First-principles data

Crystal, Space group, System, Theory, Remark, Result
low-density amorphous structure of InGaZnO4 at 5.24 grams per cubic centimetre, -, "Ga atom (bonded to 4 O; 2.42 Å from the defect) at interstitial H (charge +1; as a hydroxyl; nearest metals Ga at 2.4 Å, Ga at 2.5 Å, Zn at 2.9 Å, Zn at 3.1 Å and Ga at 3.2 Å)", LAK on r2SCAN geometries, such values missed their lab check; a learned potential made the glass, ⁷¹Ga quadrupolar coupling constant C_Q 20.1 MHz
electron-induced dipolar dissociation of gaseous MoO2HCl into H⁻ and MoO2Cl⁺, -, -, CCSD(T)//ωB97X-D3(BJ), not checked against measurements; some of this molecule's thresholds have a large triples correction, "Eth (thermochemical, 0 K) 11.55 eV"
"ZrCl4 adsorbed on Si0.5Ge0.5(100)-(2×1), with one H on each dimer atom", -, "coverage 0.82 per nm², intact", HSE06-D3//r2SCAN+rVV10, not checked against measurements; one random arrangement of the alloy, adsorption energy E_ads (negative = exothermic) -0.77 eV
amorphous oxide of In and Ga in the atomic ratio 2:1, -, "O atom (bonded to 2 In and 1 Ga at 1.94 to 2.14 Å), quenched sample no. 1, free of defects", r2SCAN, such values missed their lab check; a learned potential made the glass, ¹⁷O QCC (C_Q) 4.08 MHz; electric field gradient asymmetry parameter 0.52
reaction Ti(N(CH3)2)4* → Ti(N(CH3)2)3* + N(CH3)2* on Si-terminated C54-TiSi2(111) precovered with 8.8 Si per nm², -, slab area 1.82 × 10⁻¹⁴ cm² per cell, harmonic transition-state theory on rev-vdW-DF2, "this method missed its lab check on clean surfaces' barriers; the barrier may be far too high, as the path may not begin at the reactant's lowest pose; the search may have missed a lower arrangement of the layer; DFT didn't follow the whole path", lg(k_fwd/s⁻¹) at 200 °C 5.2; lg(k_fwd/s⁻¹) at 300 °C 6.7; lg(k_fwd/s⁻¹) at 400 °C 7.7; log10 of the reactive uptake coefficient per gas-surface collision at T = 300 °C -0.3
amorphous In-Ga oxide (In:Ga = 1:5), -, "Ga atom (bonded to 4 O; 2.29 Å from the defect) at interstitial H (charge +1; as a hydroxyl; nearest metals Ga at 2.3 Å, Ga at 2.4 Å, Ga at 2.5 Å, Ga at 2.8 Å and Ga at 3.4 Å)", LAK on r2SCAN geometries, such values missed their lab check; a learned potential made the glass; includes a lasting rearrangement of the glass, ⁷¹Ga quadrupolar coupling constant C_Q 13.9 MHz
"hydroxylated anatase TiO2 (001) slab, 4.7 terminal OH per nm², 0.8 OH per nm² replaced by F", -, "periodic surface cell, 1.28 nm² in area", rev-vdW-DF2//r2SCAN+rVV10, -, "modification-induced vacuum level shift, measured against the potential deep inside the slab 0.31 eV"
"bare NiSi(010), in the setting Pnma, whose b is the shortest axis", -, "O atom (bonded to Mo, and to Si of the surface; one of 2 alike) of intact adsorbed MoO2Cl2, coverage 0.89 per nm²", r2SCAN ΔSCF on r2SCAN+rVV10 geometries, "its lab check passed, but had no case like this; the thin slab distorts; the surface is metastable, as it has a lower form", "O 1s BE (vs. EF, one-point calibration to experiment) 530.01 eV"
Rh, Fm-3m, "B step (close-packed, with a triangular microfacet) on the (111) surface, unreconstructed, one layer high, from the vicinal (553) surface with terraces 10.0 Å wide", PBEsol, such dipoles came out smaller than the few measured ones, step dipole per period along the edge (positive values lower the work function) 0.200 D
"Cd-substituted InP (F-43m, 3.12% Cd occupancy on the In site, 6.1×10²⁰ cm⁻³)", -, "regular array of uncharged dopant atoms, r2SCAN+rVV10-optimized cell of the undoped host, spin-orbit effects omitted", HSE06 on r2SCAN geometries, this method missed its lab check, "Burstein–Moss shift ΔEBM (undoped host, rigid bands, same hole concentration) 0.337 eV; rigid-band optical mass of the undoped host at the same hole density 0.496 m_e; unscreened plasma energy of the undoped host in the rigid-band approximation at the same hole concentration 1.31 eV"
a-In–Ga–Zn–O with cation ratio In:Ga:Zn = 1:3:6, -, "O atom (of a hydroxyl; neighbours Zn at 1.97 Å (which has 4 O), In at 2.15 Å (5 O); H at 0.970 Å; 0.97 Å from the defect) at interstitial H (charge +1; as a hydroxyl; nearest metals Zn at 2.5 Å, In at 2.5 Å, Zn at 2.8 Å, In at 2.8 Å and Zn at 2.8 Å)", r2SCAN with a full core hole, such values missed their lab check; a learned potential made the glass, "E_onset(with defect) − E_onset(without defect) for the same atom's O K-edge absorption 1.76 eV; ΔE_centroid (O K-edge XAS, relative to the same atom without the defect) 0.61 eV"
HfReSi, P-62m, r2SCAN structure, LAK, -, "ρ₀λ product along a (constant mean free path approximation) 60.2 ×10⁻¹⁶ Ω m²; (ρ₀λ)_c, constant mean free path 19.9 ×10⁻¹⁶ Ω m²; ρλ product (constant mean free path, from the direction-averaged conductivity) 35.9 ×10⁻¹⁶ Ω m²"
MoBr4(g) + 2 CH3OH(g) → Mo(s) + 2 HCHO(g) + 4 HBr(g), -, -, rev-vdW-DF2, "this method missed its lab check, putting depositions too far uphill", electronic energy of reaction 3.15 eV; reaction free energy at 200 °C with each gas at 1 bar 0.78 eV; reaction free energy at 300 °C with each gas at 1 bar 0.41 eV; reaction free energy at 400 °C with each gas at 1 bar 0.04 eV
bare (100)-oriented MgO substrate, -, "etch step *OH + *OH → *O + H2O(g) (H2O forming from OH and a neighbouring OH; once the site has reacted with 2 HF), simulation box with 1.41 nm² in-plane area", r2SCAN+rVV10, not checked against measurements; the initial surface may have a lower form, "ΔEr (final state: separated products) 1.39 eV; reaction energy (to the adsorbed products, before desorption) -0.18 eV"
beta-Si3N4, P63/m, "C on N's site next to interstitial O, charge +2, spin 1/2, on the N site with 3 Si at a mean 1.73 Å, about C1 symmetry, nucleus: N with 1 C at 1.46 Å and 3 Si at 1.92 to 1.94 Å, 1.46 Å from the atom with the most spin", PBEsol on HSE06 geometries, -, ¹⁴N Fermi contact hyperfine constant -2.45 MHz; ¹⁴N dipolar HFCC A_dip (A∥ = A_iso + 2A_dip) 2.35 MHz; ¹⁴N nuclear quadrupole coupling constant 1.93 MHz; net spin within the atom's Voronoi cell 0.048 electrons
diamond cubic Si, Fd-3m, "B on Si's site next to In on Si's site, charge -1, spin 1/2, about C3v symmetry, nucleus: Si with 4 Si at 2.35 to 2.36 Å, 6.25 Å from the atom with the most spin, mean of 3 alike", PBEsol on HSE06 geometries, the isotropic part lacks core polarization, isotropic part of the ²⁹Si hyperfine tensor -4.18 MHz; ²⁹Si anisotropic hyperfine parameter b (with A∥ = a + 2b) -2.74 MHz
hydroxylated (001) surface of monoclinic HfO2 with 7.6 bridging OH groups per nm², -, surface O atom (bonded to H and 2 Hf; level with the surface's top heavy atom; one of 4 alike), HSE06 ΔSCF on r2SCAN+rVV10 geometries, "its lab check passed, but had no case like this", "O 1s binding energy (referenced to the vacuum level, calibrated to one measured line) 536.46 eV; O 1s core-level shift with respect to the substrate line 1.15 eV"
4H-SiC, -, "potassium replacing silicon, Wyckoff 2a site, 4-fold coordinated by C, mean neighbour distance 1.88 Å", r2SCAN with HSE06 band edges, such peaks were too low in GaN, "free-to-bound emission peak (radiative hole capture, initial q = -1) 1.60 eV"
"SiC-capped IrAl(110) in the CsCl structure, thin cap generated by melt-quench", -, "layer areal density 43 atoms/nm², average of 2 samples, 101 Å² in-plane cell", r2SCAN, a learned potential made the layer, average interfacial Al-C bond length (added atoms to substrate) 2.14 Å; average interfacial Al-Si bond length (added atoms to substrate) 2.74 Å; average interfacial Ir-Si bond length (added atoms to substrate) 2.46 Å
cubic Ir, Fm-3m, "Ti_Ir-N_i pair, supercell with 108 lattice sites", RPBE on rescaled r2SCAN geometries, "not checked against measurements; only an order of magnitude, with no vibrational entropy", "common logarithm of the equilibrium pair formation constant at 100 °C (pairs over the product of unbound solutes, each normalised per host atom, at infinite dilution) 4.9; common logarithm of the equilibrium pair formation constant at 400 °C (pairs over the product of unbound solutes, each normalised per host atom, at infinite dilution) 3.0"
the reaction CH3CCH* → CH3CC* + H* on Al-terminated θ-CuAl2(001), -, -, harmonic transition-state theory on r2SCAN+rVV10//rev-vdW-DF2, the same calculation in rev-vdW-DF2 missed its lab check on barriers; the surface itself rearranges, base-10 logarithm of the per-site reverse rate constant in s⁻¹ at 300 °C and unit coverages 8.8
gaseous SbO(OH), -, name: hydroxooxoantimony, ωB97X-D3(BJ), -, energy of zero-point vibrations 0.434 eV
"short-circuited Cr/PbTiO3/Cr heterostructure (tetragonal P4mm film, all layers (001)-oriented)", -, "17-cation-layer film, TiO2 termination, bcc-Cr strained to the film lattice, abrupt monodomain model", PBEsol with a finer k-mesh on r2SCAN+rVV10 geometries, "the same calculation in r2SCAN+rVV10 missed its lab check; carriers spilled into the film in r2SCAN+rVV10, so barriers and fields reflect a pinned band edge, not the interface; includes any change in the interface's bonding", n-type SBH difference between polarization states (away from minus toward the electrode) 0.51 eV
hexagonal BN, -, interstitial chlorine atom, r2SCAN+rVV10 with HSE06 band edges, a lower state may be missing, "zero-phonon transition energy for electron capture by the q = 0 defect 3.58 eV; lattice reorganization energy λ (e⁻ capture, initial q = 0) 0.91 eV; avg. phonon energy (e⁻ capture at q = 0) 94 meV; lower bound on the Huang–Rhys factor S for electron capture in charge state 0 9.6; classical barrier for electron capture by multiphonon emission at a center of charge 0 1.98 eV; emission bandwidth at 300 K for electron capture by a center of charge 0 0.71 eV"
N_O defect in a-In-Ga-Zn-O with a cation ratio of In:Ga:Zn = 10:1:1, -, "oxygen position formerly bound to one zinc atom at 2.09 Å and three indium atoms at 2.08, 2.11 and 2.52 Å", r2SCAN, "a learned potential made the glass; not checked against measurements, and a related check on crystals missed; a single hole may be bound too weakly; one site in one model; may include the glass's own relaxation", effective electron correlation energy (U) -0.31 eV
CH2C(CH)CH(ads) → CHC(CH)CH(ads) + H(ads) on hexagonal MoSi2(10-11) (Si termination), -, -, rev-vdW-DF2, not checked against measurements, reaction energy at infinite separation of the adsorbed species 0.12 eV
C substituting for Si at the Σ11 (113)[1-10] symmetric tilt grain boundary in fluorite NiSi2, -, one solute atom per 0.72 nm², r2SCAN, not checked against measurements, "Rice-Wang ΔW_sep per solute, no solute migration to a better surface site after cleavage (< 0 embrittling) 0.94 eV; change in work of separation per unit area (solute left in its as-cleaved position) 0.21 J m⁻²; free-surface segregation energy ΔE_seg^FS in NiSi2, relative to the solute on a substitutional bulk site, with the solute where cleavage leaves it (negative = segregation favored) -0.96 eV"
interstitial H atom near the interface of a Si3N4 layer on Si(001), -, "bonded to 2 Si (charge +1) or 1 Si (charge -1), 1.6 Å into Si from interface 2", HSE06, one site in one model, "net spin polarization N↑ − N↓ in charge state -1 0.00 μ_B; H–Si bond length, the shortest bond of the H atom, in charge state -1 1.475 Å; IAO charge on the hydrogen atom (q = -1) -0.12 e"
amorphous In-Ga-Zn oxide (In:Ga:Zn = 2:1:2), -, "O atom (neighbours Zn at 2.03 Å (which has 4 O), In at 2.09 Å (5 O), In at 2.12 Å (5 O), In at 2.34 Å (6 O); 2.43 Å from the defect) at an O vacancy (charge +2; the missing O was bonded to 2 In and 2 Zn; nearest metals In at 2.4 Å, Zn at 2.7 Å, In at 2.8 Å, Zn at 3.2 Å and In at 3.6 Å), 1 eV broadening, energy scale calibrated to ZnO's measured peak", LAK with a full core hole on r2SCAN geometries, such values missed their lab check; a learned potential made the glass; includes a lasting rearrangement of the glass, O K-edge absorption onset at a cross section of 0.25 Mb 531.58 eV; centroid energy of the O K-edge absorption spectrum between 528 and 548 eV 538.29 eV; O K-edge XAS peak position (1st of 2 peaks) 534.7 eV; energy of the 2nd of 2 peaks in the O K-edge XANES 537.2 eV
bare (0001) face of ruthenium, -, "tricarbonyl(1,3-cyclohexadiene)ruthenium adsorbed on a full inhibitor layer of butanal (bound by butanal → C4H7O* + ½ H2; 3.8 per nm²), 1.57 nm² surface unit cell, gas-phase pressure of 10 Pa", transition-state theory on rev-vdW-DF2//r2SCAN+rVV10, not checked against measurements; with estimated vibrations, "log10 of the equilibrium site occupancy (fraction of sites) by the intact molecule at 250 °C, neglecting reactions -9.0"
aqueous cleavage of the Si-Si bond of SiF-Si across the dimer of a nine-atom cage cut from Si(100) and capped with H (a cluster model of silicon) by F⁻, -, "3 additional explicit water molecules, 1 M etchant, associative pathway, not the lowest path found", LC-ωPBE-D3(BJ)/SMD//B3LYP-D4, "this method missed its lab check; rough, as a constrained structure stands in for a saddle", "free energy of activation ΔG_act (25 °C, max. rise from reactants or any prior minimum) 62.5 kJ mol⁻¹"
"hydrogen interstitial defect in a-Ga-Zn-O, Ga/Zn = 2/1", -, independent structural model 7 with 168 atoms, HISS + transition-state theory with r2SCAN prefactors, "a learned potential made the glass; the activation energy is too high, to judge by measurements", "Arrhenius Ea of defect diffusivity D, charge +1, 100–400 °C 1.29 eV; log D0 (base 10, D0 in cm²/s) from the Arrhenius relation D = D0 exp(-Ea/kT), q = +1, 100 to 400 °C -1.6"